{"formula": "Ru(0001)-p(2×2)-O (θ = 1/4, hcp sites)", "case": "N atom (bonded to 2 C and Zr, and to Ru of the surface; one of 2 alike) of intact adsorbed Zr(NMe2)4, surface coverage 0.99 nm⁻²", "xc": "r2SCAN+rVV10", "interatomic distance between bonded N and C atoms [angstrom]": 1.47, "interatomic distance between bonded N and Zr atoms [angstrom]": 2.42, "adsorbate–surface N–Ru bond length [angstrom]": 2.24, "vertical offset Δz from the highest non-H atom of the pre-adsorption surface [angstrom]": 1.1}
{"formula": "hydroxylated α-cristobalite SiO2(101) (single silanols, 4.9 OH/nm²)", "case": "N atom (in a molecule with no bond to the surface; bonded to 2 C and Si) of intact adsorbed SiMe2(NMe2)2, surface coverage 0.61 nm⁻²", "xc": "r2SCAN+rVV10", "interatomic distance between bonded N and C atoms [angstrom]": 1.45, "interatomic distance between bonded N and Si atoms [angstrom]": 1.71, "vertical offset Δz from the highest non-H atom of the pre-adsorption surface [angstrom]": 2.2}
{"formula": "amorphous HfO2 with 6.7 OH per nm²", "case": "N atom (bonded to 2 C and Si, and to Hf of the surface) of intact adsorbed SiMe3(NMe2), coverage 0.84 per nm²", "xc": "r2SCAN+rVV10", "remark": "one small patch, and a learned potential made the glass", "interatomic distance between bonded N and C atoms [angstrom]": 1.48, "interatomic distance between bonded N and Si atoms [angstrom]": 1.81, "adsorbate–surface N–Hf bond length [angstrom]": 2.67, "vertical offset Δz from the highest non-H atom of the pre-adsorption surface [angstrom]": -1.0}
{"formula": "amorphous Si3N4 with 4.3 NH2 and 4.3 NH per nm²", "case": "N atom (bonded to 2 C and Hf, and to Si of the surface) of intact adsorbed Hf(NMe2)4, coverage 0.86 per nm²", "xc": "r2SCAN+rVV10", "remark": "one small patch, and a learned potential made the glass; the surface is metastable, as it has a lower form; a bond of the surface opens", "interatomic distance between bonded N and C atoms [angstrom]": 1.48, "interatomic distance between bonded N and Hf atoms [angstrom]": 2.36, "adsorbate–surface N–Si bond length [angstrom]": 1.83, "vertical offset Δz from the highest non-H atom of the pre-adsorption surface [angstrom]": 0.4}
{"formula": "4H-carborundum", "case": "interstitial N atom paired with an interstitial N atom (N(i)–N(i)), 4H structure, net charge -2, Cs-symmetric geometry", "xc": "PBEsol at r2SCAN's lattice", "remark": "further local modes may be missing", "shortest N–C bond length at the defect [angstrom]": 1.432, "2nd-shortest N-C bond distance at the defect site [angstrom]": 1.428}
{"formula": "Mo(110) slab with a p(2×1) array of O adatoms in threefold-coordinated hollows (½ monolayer)", "case": "N atom (in C6H18HfN3; bonded to 2 C and Hf; one of 2 alike) of reacted Hf(NMe2)4 (split into C6H18HfN3 (on Mo and O) and C2H6N (on Mo)), surface coverage 0.89 nm⁻²", "xc": "r2SCAN+rVV10", "remark": "other products may be lower", "interatomic distance between bonded N and C atoms [angstrom]": 1.45, "interatomic distance between bonded N and Hf atoms [angstrom]": 2.04, "vertical offset Δz from the highest non-H atom of the pre-adsorption surface [angstrom]": 3.1}
{"formula": "gaseous tetrakis(diethylamido)zirconium (Zr(NEt2)4)", "case": "N atom (bonded to 2 C and Zr; one of 4 alike), isolated gas-phase molecule", "xc": "r2SCAN+rVV10", "interatomic distance between bonded N and C atoms [angstrom]": 1.45, "interatomic distance between bonded N and Zr atoms [angstrom]": 2.06}
{"formula": "bare (110)-oriented tungsten surface", "case": "N atom (bonded to 3 C, and to W of the surface) of intact adsorbed NMe3, surface coverage 0.88 nm⁻²", "xc": "r2SCAN+rVV10", "interatomic distance between bonded N and C atoms [angstrom]": 1.48, "adsorbate–surface N–W bond length [angstrom]": 2.39, "vertical offset Δz from the highest non-H atom of the pre-adsorption surface [angstrom]": 2.5}
{"formula": "hydroxylated hexagonal La2O3(0001), with 10.0 OH per nm²", "case": "N atom (in C6H18HfN3; bonded to 2 C and Hf; accepting an H bond from O; one of 3 alike) of the adsorbed product of the step O-H* + Hf(NMe2)4 → O-Hf(NMe2)3* + HNMe2, coverage 0.83 per nm²", "xc": "r2SCAN+rVV10", "remark": "one of several forms of this termination; the surface is metastable, as it has a lower form; the product may have lower forms", "interatomic distance between bonded N and C atoms [angstrom]": 1.45, "interatomic distance between bonded N and Hf atoms [angstrom]": 2.17, "H···A contact length of the accepted hydrogen bond (D = O) [angstrom]": 2.04, "vertical offset Δz from the highest non-H atom of the pre-adsorption surface [angstrom]": 1.8}